Li2CaSe2 (space group P-3m1) by hybrid DFT (HSE06) => calculated minimum vertical band gap 4.352 eV